DFT results

r2SCAN gives an O atom (bonded to 1 Ga and 3 Zn; 3.26 Å from the defect) at interstitial H (charge +1; as a hydroxyl; nearest metals Zn at 2.5 Å, Zn at 2.7 Å, Zn at 2.8 Å, Ga at 2.8 Å and Ga at 3.1 Å) in amorphous Ga-Zn-O with Ga:Zn = 1:2 (remark: not checked against measurements; a learned potential made the glass; includes a lasting rearrangement of the glass; without the cell's charged background, about 0.2 eV higher per unit of positive charge; with the core hole its sign may differ) a ΔEB(O 1s, initial state) with respect to the pristine-film O average of 0.01 eV and a ΔEB(O 1s, initial state) with respect to the same site in the defect-free cell of 0.02 eV.

PBEsol ΔSCF on r²SCAN+rVV10 geometries gives an Al atom (bonded to 3 Cl, and to 3 Ru of the surface) of intact adsorbed AlCl3 on clean Ru(0001) surface (0.99 nm⁻² coverage) (remark: its lab check passed, but had no case like this; its calibration, in a metal, may not carry over; at best metastable, as a reacted form is lower) a binding energy of the Al 2p3/2 photoemission line (zero at the Fermi level, calibrated using one measured line) of 73.43 eV.

r²SCAN-D4/SMD//B3LYP-D4 gives the Sn-O bond-breaking step in wet etching of SnO₂ (modeled by the Sn(OH)₃-OSn(OH)₃ cluster) by liquid water (no further explicit waters, etchant at 1 mol/L, hydrolysis) (remark: this method missed its lab check; the change with temperature is unreliable; the metal has fewer neighbors than in many solids, so may react far more easily than its film; the metal may hold too few waters; ωB97M-V's barriers on metals are below measured ones; forms with a further bridge, which can be much lower, were left out) a per-bond log10 TST rate (rate in s⁻¹) in water alone at T = 80 °C of 7.1 and a per-bond log10 TST rate (rate in s⁻¹) in water alone at T = 160 °C of 8.0.

scalar-relativistic ωB97M-V predicts that an isolated pair of neutral Si and Sb atoms (lowest electronic state found, classical scattering by the repulsive part of the potential, by centre-of-mass energy) (remark: not checked against measurements) has a cross section for momentum transfer at an energy of 100 eV of 4.02 Å², a cross section for momentum transfer at an energy of 300 eV of 2.40 Å² and a cross section for momentum transfer at an energy of 1000 eV of 1.25 Å².

RPBE ΔSCF on r²SCAN+rVV10 geometries predicts that a C atom (bonded to H, C and N, and to Ta of the surface; one of 2 alike) of intact adsorbed pyridine on clean c-TaN(100) with a distorted structure (0.65 nm⁻² coverage) (remark: its lab check passed, but had no case like this; the thin slab distorts; the surface is metastable, as it has a lower form; the slab is probably too thin, so it may be 0.4 eV off) has a binding energy of the C 1s photoemission line (zero at the Fermi level, calibrated using one measured line) of 285.25 eV.

HSE06 on r²SCAN geometries predicts that an O atom (bonded to 2 In, 1 Ga and 1 Zn; 3.92 Å from the defect) at interstitial H (charge -1; as a hydroxyl; nearest metals In at 2.5 Å, Zn at 2.6 Å, In at 2.8 Å, Zn at 2.8 Å and Zn at 2.8 Å) in amorphous InGaZnO4 of low density (4.75 g/cm³) (remark: such values missed their lab check; a learned potential made the glass; metals trap two of the electrons, and in HSE06 such forms are almost never as stable as charge +1; includes a lasting rearrangement of the glass) has a C_Q (e²qQ/h) of ¹⁷O of 2.74 MHz.

DD-RSH-CAM predicts that the W_Dy defect in cubic dysprosium(III) oxide (lattice site of multiplicity 8 and Wyckoff letter a, bonded to 6 O, bond lengths averaging 2.28 Å) has a W–O nearest-neighbour bond length for charge 0 of 2.17 Å, an off-center distance of the W dopant, charge state 0 of 0.00 Å, a W–O nearest-neighbour bond length for charge -1 of 2.16 Å and an off-center distance of the W dopant, charge state -1 of 0.11 Å.

transition-state theory on RPBE gives a single Mo adatom on one layer of pseudomorphic Ru on Mo(110) (remark: not checked against measurements; the added element's arrangement is assumed; the prefactor is assumed, and may be tenfold off) an exchange frequency per pathway with a surface atom at 25 °C of 200 s⁻¹, an exchange frequency per pathway with a surface atom at 100 °C of 32000 s⁻¹, an exchange frequency per pathway with a surface atom at 250 °C of 1.1e+07 s⁻¹ and an exchange frequency per pathway with a surface atom at 400 °C of 3.1e+08 s⁻¹.

PW6B95-D3(BJ)//ωB97X-D3(BJ) predicts that the vapor-phase conversion of In(CH₃)₃ to In(N(CH₃)₂)(CH₃)₂ by ligand exchange with SiH₃N(CH₃)₂ (byproduct SiH₃CH₃) (remark: not checked against measurements) has a ΔHr(T = 298 K) of 4.2 kJ mol⁻¹.

r²SCAN+rVV10 on rescaled rev-vdW-DF2 geometries predicts that P in place of one Al atom in the top plane of the Al/Ni-terminated NiAl(110) surface (remark: the same calculation in rev-vdW-DF2 missed its lab check on pure metals) has an E_form(P_Al) with respect to PH₃(g) − 3/2 H₂(g) and solid Al of -0.02 eV and a seg. energy (ref. like site at depth 4.2 Å, negative favors this site) of -1.11 eV.

ωB97M-V/SMD//B3LYP-D4 gives the second transition state in the aqueous cleavage of the Si-N bond of Si(NH2)2(OH)-N(SiH3)2 (a cluster model of silicon nitride) by HF with H3O⁺ (3 further explicit waters, etchant at 1 mol/L, its parts already together, associative path; at this point: 2 H transfers) a Wiberg index of the scissile Si–N bond to the leaving group of 0.68, an IAO-derived charge of the silicon center of 1.81 e and a q_IAO(leaving N) of -1.34 e.

rev-vdW-DF2 predicts that a 2-atom Pt cluster on hydroxylated α-Al2O3(0001), with 15.3 bridging OH per nm² (unreacted with the surface) (remark: the same calculation in r2SCAN+rVV10 missed its lab check) has an energy of the heaped or upright form less the flat-lying form of -0.89 eV.

HSE06 on r²SCAN geometries predicts that an H atom (neighbours Ga at 1.56 Å (which has 3 O), Ga at 1.84 Å (3 O); nearest O at 2.49 and 2.69 Å) at an O vacancy holding two H (charge +2; as one H on metal and a hydroxyl; the missing O was bonded to 3 Ga; nearest metals Ga at 1.8 Å, Ga at 1.9 Å, Ga at 2.2 Å, Ga at 3.4 Å and Ga at 3.7 Å) in amorphous Ga-Zn-O with Ga:Zn = 5:1 (remark: such values missed their lab check, which had only other elements; a learned potential made the glass) has a ²H quadrupole coupling constant C_Q of 0.106 MHz and a quadrupolar asymmetry of 0.04.

RPBE on rescaled r²SCAN geometries gives interstitial F in TiSi (Pnma) (most stable site, F next to 4 Ti and 4 Si, F taken from F2 gas) (remark: not checked against measurements) a solution energy without ZPE correction of -0.07 eV and a heat of solution with the ZPE correction calculated in r2SCAN of -0.03 eV.

LDA predicts that Ti-doped antipolar orthorhombic Pbca HfO₂ with 6.25% of the cation sites occupied by Ti (σ = 0, single SQS configuration, Hf₃₀Ti₂O₆₄) (remark: not checked against measurements) has a shortest pseudocubic lattice parameter of 4.929 Å, a length of the middle pseudocubic axis of 4.986 Å and a longest pseudocubic lattice parameter of 5.161 Å.

rev-vdW-DF2//r²SCAN+rVV10 predicts that atomic H adsorbed on α-cristobalite SiO2(101) with 4.9 F per nm² (adsorbate density 0.61 nm^-2) (remark: not checked against measurements) has an adsorption energy (negative if bound) of -0.07 eV and an adsorption energy referenced to half a gas-phase H₂ molecule of 2.36 eV.

detailed balance with unit sticking on RPBE//rev-vdW-DF2 gives SiH₃OC(CH₃)(CHC(CH₃)(O)) adsorbed on the Si termination of PtSi(011) (unit cell with b < a < c) (remark: the same calculation in rev-vdW-DF2 missed its lab check on binding energies; a lower, chelated state may have been missed) a log10 k_des (s⁻¹) at 200 °C of 8.1, a log10 k_des (s⁻¹) at 300 °C of 10.0 and a log10 k_des (s⁻¹) at 400 °C of 11.3.

BEEF-vdW on rev-vdW-DF2 geometries predicts that an ordered monolayer of the thiol C12H23F3S (R-SH → RS* + H*, R = 12,12,12-trifluorododecyl, H* on a surface anion) on bare Cu2O(111) (2.15 molecules per nm², 2 per cell) (remark: this kind of calculation missed its lab check; such changes were mostly too negative; a non-stoichiometric surface may be more stable; includes a rearrangement of the surface) has a work function shift relative to the uncoated surface, from the vacuum potential step in the absence of band bending of -0.35 eV.

scalar-relativistic MP2 gives the Kr–Ba pair (neutral atoms, isolated) (lowest state identified, atoms colliding head-on, vs. initial relative kinetic energy) (remark: not checked against measurements) a distance of closest approach at 1000 eV of 0.699 Å and a distance of closest approach at 3000 eV of 0.4909 Å.

ωB97M-V without VV10//ωB97X-D3(BJ) predicts that gaseous PtH (name: platinum monohydride) has a dipole moment of 1.50 D.

scalar-relativistic r²SCAN gives the V–Co pair (neutral atoms, isolated) (unrestricted formalism, lowest electronic state obtained) (remark: spin-contaminated, so the true ground state's may differ) a twice the total spin projection (2S_z) at 0.25 Å of 0.00, a twice the total spin projection (2S_z) at 0.3 Å of 0.00 and a twice the total spin projection (2S_z) at 1.8 Å of 2.

LC-ωPBE-D3(BJ)/SMD//B3LYP-D4 gives the aqueous cleavage of the Si-H bond of Si(GeH3)2F-H (a cluster model of SiGe) by OH⁻ (3 further explicit waters, etchant at 1 mol/L, associative path) (remark: this method missed its lab check; the change with temperature is unreliable) a decadic logarithm of the Eyring–Polanyi rate per bond in s⁻¹ at 80 °C with etchant at 1 mol dm⁻³ of 4.4.

HSE06 gives oxygen vacancy near the a-HfO₂/a-InGaZnO₄ interface (5.6 Å into the amorphous HfO2 from interface 2, total charge +2, reaction: H in the O vacancy + H on a nearby anion → the vacancy + H2) (remark: one path at one site in one model; the H2 is bound to the site; an end point may not be fully relaxed; may include a change elsewhere in the stack; more than one step, with one saddle converged; the path dips below its end; not checked against measurements) a reverse barrier of 0.70 eV.

RPBE on rescaled PBEsol geometries predicts that scandium trialuminide (332) (L12 structure, unreconstructed, vicinal to (111), lowest-energy edge termination in PBEsol at midway chemical potentials, whose least coordinated atom is Al with 7 neighbours, with 0.33 fewer Sc atoms per period than the crystal and its terraces would have) (remark: not checked against measurements) has a surface energy γ (chemical potentials midway between the pure elements' limits) of 1.23 J m⁻².